PBE0-D4//rev-vdW-DF2 predicts that the sublimation Al2(C12H26N2O2)2(Me)2(s) → Al2(C12H26N2O2)2(Me)2(g) (C12H26N2O2 has SMILES CN(C)CCN(CC(C)(C)[O-])CC(C)(C)[O-]) (molecular crystal, sp. gr. P21/c, Z(primitive) = 2) (remark: the same calculation in rev-vdW-DF2 missed its lab check on differences between like compounds) has a vibrationless sublimation energy Δ_subE at 0 K of 143.8 kJ mol⁻¹, a sublimation enthalpy at 298 K from the static energy with a −2RT correction of 138.8 kJ mol⁻¹ and a ΔE_disp (D4 part of the static sublimation energy) of 162.7 kJ mol⁻¹.
r2SCAN-D4//rev-vdW-DF2 gives solid W(C8H10)(CO)3 (C8H10 has SMILES Cc1cccc(C)c1) (molecular crystal, SG P21/m, 2 f.u./primitive cell, hypothetical packing modeled on the Cr analog) (remark: the same calculation in rev-vdW-DF2 missed its lab check on differences between like compounds) a vibrationless sublimation energy Δ_subE at 0 K of 108.6 kJ mol⁻¹, a ΔH_subl at T = 298 K of 102.7 kJ mol⁻¹ and a ΔE_disp (D4 part of the static sublimation energy) of 53.4 kJ mol⁻¹.
r2SCAN-D4//rev-vdW-DF2 gives the direct conversion of solid Mo₂Cl₁₀ into Mo₂Cl₁₀ vapor (molecular crystal, space group P1̄, Z = 1 in the primitive cell) (remark: the same calculation in rev-vdW-DF2 missed its lab check on differences between like compounds; the crystal has an imaginary mode; the crystal's electronic state is unsure) a vibrationless sublimation energy Δ_subE at 0 K of 111.6 kJ mol⁻¹, a ΔH_subl at T = 298 K of 106.9 kJ mol⁻¹ and a ΔE_disp (D4 part of the static sublimation energy) of 74.0 kJ mol⁻¹.
rev-vdW-DF2 predicts that solid WF6 (molecular crystal, space group Pnma, 4 formula units per primitive cell) (remark: this method missed its lab check on differences between like compounds; the volume may be wrong, to judge by measurements; this functional's sublimation energies depend on the pseudopotentials) has a vibrationless sublimation energy Δ_subE at 0 K of 38.0 kJ mol⁻¹, a ΔH_subl at T = 298 K of 32.9 kJ mol⁻¹, an energy cost of breaking up the lattice into free molecules without geometry relaxation of 38.0 kJ mol⁻¹ and a single-molecule energy change on optimisation in vacuo from the solid-state geometry of 0.0 kJ mol⁻¹.
r2SCAN+rVV10//rev-vdW-DF2 predicts that the direct conversion of solid Al₂I₆ into Al₂I₆ vapor (molecular crystal, sp. gr. P21/c, Z(primitive) = 2) (remark: the same calculation in rev-vdW-DF2 missed its lab check on differences between like compounds) has a vibrationless sublimation energy Δ_subE at 0 K of 110.8 kJ mol⁻¹ and a ΔH_subl at T = 298 K of 105.9 kJ mol⁻¹.
PBE0-D4//rev-vdW-DF2 gives solid Ti(C14H18Si2)(NEt2)2 (C14H18Si2 has SMILES C[Si]1(C)c2ccc[c-]2[Si](C)(C)c2ccc[c-]21) (molecular crystal, SG P21/c, 4 f.u./primitive cell, hypothetical packing modeled on the Zr analog) (remark: the same calculation in rev-vdW-DF2 missed its lab check on differences between like compounds; the molecule's bonding changes as it leaves the crystal) a vibrationless sublimation energy Δ_subE at 0 K of 89.3 kJ mol⁻¹, a sublimation enthalpy at 298 K from the static energy with a −2RT correction of 84.4 kJ mol⁻¹ and a ΔE_disp (D4 part of the static sublimation energy) of 147.6 kJ mol⁻¹.
rev-vdW-DF2 predicts that the sublimation 1/2 Ga2(NEt2)2(tBu)2Cl2(s) → GaC8ClH19N(g) (molecular crystal, space group P1̄, Z = 1 in the primitive cell) (remark: this method missed its lab check on differences between like compounds; this functional's sublimation energies depend on the pseudopotentials) has a vibrationless sublimation energy Δ_subE at 0 K of 168.2 kJ mol⁻¹ and a ΔH_subl at T = 298 K of 162.5 kJ mol⁻¹.
PBE0-D4//rev-vdW-DF2 gives solid Cu(C8H5F3NO)2 (C8H5F3NO has SMILES [O-]C(=Cc1ccccn1)C(F)(F)F) (molecular crystal, sp. gr. P1̄, Z(primitive) = 2) (remark: the same calculation in rev-vdW-DF2 missed its lab check on differences between like compounds) a vibrationless sublimation energy Δ_subE at 0 K of 139.2 kJ mol⁻¹, a ΔH_subl at T = 298 K of 135.1 kJ mol⁻¹ and a ΔE_disp (D4 part of the static sublimation energy) of 152.2 kJ mol⁻¹.
r2SCAN-D4//rev-vdW-DF2 predicts that the sublimation Fe2(C4H14NSi2)4(s) → Fe2(C4H14NSi2)4(g) (C4H14NSi2 has SMILES C[SiH](C)[N-][SiH](C)C) (molecular crystal, space group P1̄, Z = 1 in the primitive cell) (remark: the same calculation in rev-vdW-DF2 missed its lab check on differences between like compounds; the crystal's bond lengths may be wrong, to judge by measurements) has a vibrationless sublimation energy Δ_subE at 0 K of 148.1 kJ mol⁻¹, a sublimation enthalpy at 298 K from the static energy with a −2RT correction of 143.1 kJ mol⁻¹ and a ΔE_disp (D4 part of the static sublimation energy) of 112.4 kJ mol⁻¹.
r2SCAN+rVV10//rev-vdW-DF2 predicts that solid W(iPr-guan)(C3H7N)Cl3 (C3H7N has SMILES CC(C)[N-2]) (molecular crystal, space group P-1, 2 formula units per primitive cell, an ordered model of a disordered crystal) (remark: the same calculation in rev-vdW-DF2 missed its lab check on differences between like compounds) has a vibrationless sublimation energy Δ_subE at 0 K of 144.6 kJ mol⁻¹ and a sublimation enthalpy at 298 K from the static energy with a −2RT correction of 139.7 kJ mol⁻¹.
r2SCAN+rVV10//rev-vdW-DF2 predicts that solid W(C5Me5)(CH2SiMe3)O2 (CH2SiMe3 has SMILES C[Si](C)(C)[CH2-]) (molecular crystal, space group Pnma, Z = 4) (remark: the same calculation in rev-vdW-DF2 missed its lab check on differences between like compounds) has a vibrationless sublimation energy Δ_subE at 0 K of 132.0 kJ mol⁻¹ and a sublimation enthalpy at 298 K from the static energy with a −2RT correction of 127.0 kJ mol⁻¹.
PBE0-D4//rev-vdW-DF2 predicts that solid Hf(C15H27NSi)(C5H5)(Me) (C15H27NSi has SMILES Cc1c(C)c(C)[c-]([Si](C)(C)[N-]C(C)(C)C)c1C) (molecular crystal, space group Pna21, 4 formula units per primitive cell, hypothetical packing copied from the Zr analogue, an ordered model of a disordered crystal) (remark: the same calculation in rev-vdW-DF2 missed its lab check on differences between like compounds) has a vibrationless sublimation energy Δ_subE at 0 K of 102.8 kJ mol⁻¹, a sublimation enthalpy at 298 K from the static energy with a −2RT correction of 97.8 kJ mol⁻¹ and a ΔE_disp (D4 part of the static sublimation energy) of 119.3 kJ mol⁻¹.
r2SCAN+rVV10//rev-vdW-DF2 gives solid Hf(C17H29)(C7H7) (C17H29 has SMILES CC(C)c1c[c-](C(C)C)c(C(C)C)c1C(C)C, C7H7 has SMILES C1=CC=C[CH-]C=C1) (molecular crystal, SG P21/c, 4 f.u./primitive cell, hypothetical packing modeled on the Zr analog) (remark: the same calculation in rev-vdW-DF2 missed its lab check on differences between like compounds) a vibrationless sublimation energy Δ_subE at 0 K of 142.0 kJ mol⁻¹ and a sublimation enthalpy at 298 K from the static energy with a −2RT correction of 137.0 kJ mol⁻¹.
r2SCAN-D4//rev-vdW-DF2 predicts that solid Ru(C12H13)(C5H5) (C12H13 has SMILES C1=CC(CCc2ccc[cH-]2)=CC1) (molecular crystal, space group P21/c, 4 formula units per primitive cell, hypothetical packing copied from the Fe analogue, an ordered model of a disordered crystal) (remark: the same calculation in rev-vdW-DF2 missed its lab check on differences between like compounds) has a vibrationless sublimation energy Δ_subE at 0 K of 121.0 kJ mol⁻¹, a sublimation enthalpy at 298 K from the static energy with a −2RT correction of 116.0 kJ mol⁻¹ and a ΔE_disp (D4 part of the static sublimation energy) of 73.1 kJ mol⁻¹.
rev-vdW-DF2 predicts that solid W(C4H6)(C5H5)(allyl) (C4H6 has SMILES C=CC=C) (molecular crystal, SG P21/c, 4 f.u./primitive cell, hypothetical packing modeled on the Mo analog) (remark: this method missed its lab check on differences between like compounds; this functional's sublimation energies depend on the pseudopotentials) has a vibrationless sublimation energy Δ_subE at 0 K of 97.1 kJ mol⁻¹, a sublimation enthalpy at 298 K from the static energy with a −2RT correction of 92.2 kJ mol⁻¹, an energy cost of breaking up the lattice into free molecules without geometry relaxation of 104.7 kJ mol⁻¹ and a single-molecule energy change on optimisation in vacuo from the solid-state geometry of -7.5 kJ mol⁻¹.
r2SCAN-D4//rev-vdW-DF2 predicts that solid In(C6H13O)3(C7H10N2) (C6H13O has SMILES CCC(C)([O-])CC, C7H10N2 has SMILES CN(C)c1ccncc1) (molecular crystal, space group P21/c, 4 formula units per primitive cell) (remark: the same calculation in rev-vdW-DF2 missed its lab check on differences between like compounds) has a vibrationless sublimation energy Δ_subE at 0 K of 181.8 kJ mol⁻¹, a sublimation enthalpy at 298 K from the static energy with a −2RT correction of 176.9 kJ mol⁻¹ and a ΔE_disp (D4 part of the static sublimation energy) of 109.0 kJ mol⁻¹.
rev-vdW-DF2 predicts that solid Mo(C11H19N2)2(NtBu)2 (C11H19N2 has SMILES CC(C)(C)c1cc(C(C)(C)C)[n-]n1) (molecular crystal, sp. gr. P21/c, Z(primitive) = 4) (remark: this method missed its lab check on differences between like compounds; this functional's sublimation energies depend on the pseudopotentials) has a vibrationless sublimation energy Δ_subE at 0 K of 152.7 kJ mol⁻¹, a sublimation enthalpy at 298 K from the static energy with a −2RT correction of 147.7 kJ mol⁻¹, an energy cost of breaking up the lattice into free molecules without geometry relaxation of 158.1 kJ mol⁻¹ and a single-molecule energy change on optimisation in vacuo from the solid-state geometry of -5.4 kJ mol⁻¹.
r2SCAN-D4//rev-vdW-DF2 predicts that the sublimation Cu2(C9H18N2)2(OtBu)2(s) → Cu2(C9H18N2)2(OtBu)2(g) (C9H18N2 has SMILES CC(C)N1[C-]=[N+](C(C)C)CC1) (molecular crystal, sp. gr. P21/c, Z(primitive) = 2) (remark: the same calculation in rev-vdW-DF2 missed its lab check on differences between like compounds) has a vibrationless sublimation energy Δ_subE at 0 K of 162.8 kJ mol⁻¹, a sublimation enthalpy at 298 K from the static energy with a −2RT correction of 157.8 kJ mol⁻¹ and a ΔE_disp (D4 part of the static sublimation energy) of 110.9 kJ mol⁻¹.
r2SCAN+rVV10//rev-vdW-DF2 gives solid C20H28N8Si (SMILES Cc1cc(C)n([Si](n2nc(C)cc2C)(n2nc(C)cc2C)n2nc(C)cc2C)n1) (molecular crystal, sp. gr. P1̄, Z(primitive) = 4) (remark: the same calculation in rev-vdW-DF2 missed its lab check on differences between like compounds) a vibrationless sublimation energy Δ_subE at 0 K of 156.8 kJ mol⁻¹ and a sublimation enthalpy at 298 K from the static energy with a −2RT correction of 151.9 kJ mol⁻¹.
r2SCAN-D4//rev-vdW-DF2 predicts that solid Sn(C5H10NO2)4 (C5H10NO2 has SMILES CCN(CC)C(=O)[O-]) (molecular crystal, sp. gr. C2/c, Z(primitive) = 2) (remark: the same calculation in rev-vdW-DF2 missed its lab check on differences between like compounds) has a vibrationless sublimation energy Δ_subE at 0 K of 191.1 kJ mol⁻¹, a sublimation enthalpy at 298 K from the static energy with a −2RT correction of 186.1 kJ mol⁻¹ and a ΔE_disp (D4 part of the static sublimation energy) of 109.9 kJ mol⁻¹.
PBE0-D4//rev-vdW-DF2 gives solid Zn(tmeda)(C3F5O2)(Et) (C3F5O2 has SMILES O=C([O-])C(F)(F)C(F)(F)F) (molecular crystal, space group P21/c, 4 formula units per primitive cell) (remark: the same calculation in rev-vdW-DF2 missed its lab check on differences between like compounds) a vibrationless sublimation energy Δ_subE at 0 K of 107.5 kJ mol⁻¹, a sublimation enthalpy at 298 K from the static energy with a −2RT correction of 102.6 kJ mol⁻¹ and a ΔE_disp (D4 part of the static sublimation energy) of 91.7 kJ mol⁻¹.
rev-vdW-DF2 predicts that the sublimation Zn2(C10H24N3O)2(Et)2(s) → Zn2(C10H24N3O)2(Et)2(g) (C10H24N3O has SMILES CN(C)CC([O-])(CN(C)C)CN(C)C) (molecular crystal, space group P-1, 1 formula unit per primitive cell) (remark: this method missed its lab check on differences between like compounds; this functional's sublimation energies depend on the pseudopotentials) has a vibrationless sublimation energy Δ_subE at 0 K of 172.3 kJ mol⁻¹, a ΔH_subl at T = 298 K of 169.3 kJ mol⁻¹, an energy cost of breaking up the lattice into free molecules without geometry relaxation of 176.9 kJ mol⁻¹ and a single-molecule energy change on optimisation in vacuo from the solid-state geometry of -4.6 kJ mol⁻¹.
r2SCAN+rVV10//rev-vdW-DF2 predicts that solid Y(C8H17N2)3 (C8H17N2 has SMILES CC[N-]C(C)=NC(C)(C)C) (molecular crystal, SG P21/c, 4 f.u./primitive cell, hypothetical packing modeled on the Gd analog) (remark: the same calculation in rev-vdW-DF2 missed its lab check on differences between like compounds) has a vibrationless sublimation energy Δ_subE at 0 K of 160.9 kJ mol⁻¹ and a sublimation enthalpy at 298 K from the static energy with a −2RT correction of 155.9 kJ mol⁻¹.
rev-vdW-DF2 gives solid Ru(C9H15O2)3 (C9H15O2 has SMILES CCCCC(C(C)=O)=C(C)[O-]) (molecular crystal, SG P1̄, 2 f.u./primitive cell, hypothetical packing modeled on the Co analog) (remark: this method missed its lab check on differences between like compounds; this functional's sublimation energies depend on the pseudopotentials) a vibrationless sublimation energy Δ_subE at 0 K of 204.9 kJ mol⁻¹, a sublimation enthalpy at 298 K from the static energy with a −2RT correction of 199.9 kJ mol⁻¹, an energy cost of breaking up the lattice into free molecules without geometry relaxation of 224.3 kJ mol⁻¹ and a single-molecule energy change on optimisation in vacuo from the solid-state geometry of -19.5 kJ mol⁻¹.